Calculations on neutral antisite Al on the Pd sublattice in HfPdNiAl (#187) (32 atoms per supercell, pure elements as reference) with HSE (remark: doubtful: it includes the strain energy of another functional's geometry) yield a formation energy of 0.91 eV. Calculations on the neutral In vacancy (site 1 of 5) in In$_{5}$AlAs$_{2}$Sb$_{4}$ (#25) (24 atoms per supercell, pure elements as reference) with r²SCAN (remark: doubtful: it includes the strain energy of another functional's geometry) yield a formation energy of 0.15 eV. Calculations on a neutral Sn self-interstitial in Na$_{2}$SnBr$_{4}$ (#65) (28 atoms per supercell, pure elements as reference) with GGA-PBEsol yield a formation energy of 1.96 eV. Calculations on the neutral Mg vacancy in CaMg$_{2}$Zn$_{9}$ (#12) (36 atoms per supercell, pure elements as reference) with LDA (remark: doubtful: it includes the strain energy of another functional's geometry) yield a formation energy of 1.40 eV. Calculations on the neutral Nb vacancy (site 1 of 5) in ordered Ta$_{0.125}$Nb$_{0.875}$As$_{0.125}$P$_{0.875}$ (#3) (32 atoms per supercell, pure elements as reference) with rev-vdW-DF2 (remark: doubtful: it includes the strain energy of another functional's geometry) yield a formation energy of 4.51 eV. With r²SCAN+SOC, we obtain for a neutral Si vacancy (site 5 of 6) in SnSi6 (C2/m) (42-atom cell, Si-rich) (remark: doubtful: it includes the strain energy of another functional's geometry) a formation energy of 3.65 eV. Calculations on neutral antisite Sb on the Se sublattice (next to 3 Cu) in CuSnSbSe$_{3}$ (#11) (24 atoms per supercell, pure elements as reference) with HSE (remark: doubtful: it includes the strain energy of another functional's geometry) yield a formation energy of 1.61 eV. Calculations on a neutral S self-interstitial in KTaS$_{5}$ (#14) (56 atoms per supercell, pure elements as reference) with GGA-PBEsol yield a formation energy of 0.55 eV.